r2SCANh gives Cu$_{2}$SiS$_{2}$Te (Imm2) (P = 12 GPa) a calculated minimum direct band gap of 1.808 eV. MVS gives Ag$_{3}$Cs$_{3}$As$_{2}$ (R$\bar{3}$m) an electron effective mass of 0.43 m₀. hybrid DFT (HSE06) gives ε-TiO a DOS within ~0.2 eV of E$_{F}$ of 0.062 states/eV per atom. DFT (r2SCAN) gives SnInSb (F$\bar{4}$3m) a formation energy per atom of 0.2 eV atom⁻¹. DFT (PBEsol) predicts that Ca2Mg2Se3S (Amm2) (remark: doubtful: the cell and its end members may not have kept one structure) has an energy relative to the composition-weighted average of CaMgS$_{2}$ and CaMgSe$_{2}$ in their Cmcm forms of 6.762 meV/atom. hybrid DFT (HSE06) predicts that YSi$_{2}$ (P6/mmm) (+2.4% uniaxial deformation along [1$\bar{1}$00]) (remark: without LO-TO splitting) has a highest-frequency Γ mode without LO–TO splitting of 472 cm⁻¹. DFT (r2SCAN) predicts that MgRuAgSi (F-43m) (remark: doubtful: two programs disagree under PBEsol) has an electron-phonon coupling strength λ of 0.653. r2SCAN+rVV10 predicts that Si$_{2}$I (R$\bar{3}$m) (remark: doubtful: two programs disagree under rev-vdW-DF2) has a κ$_{ph}$ ∥ c at 300 K of 1.255 W/m-K. optB88-vdW predicts that Ag$_{2}$KRbTe$_{2}$ (P$\bar{3}$m1) has an electron effective mass of 0.08 m₀. HISS predicts that Heusler Co$_{2}$MnGe (P = 2.5 GPa) (remark: doubtful) has a minimum optical phonon frequency ω$_{min}$ at the Γ point (imaginary modes negative) of 178.4 cm⁻¹. DFT (PBEsol) gives Cs2HgPbCl6 (Fm-3m) a formation energy per atom of -1.4 eV atom⁻¹. r2SCAN+D3(BJ)-ATM predicts that TaCaBa$_{2}$Se$_{6}$ (C2/m) has a formation energy per atom of -1.6 eV atom⁻¹.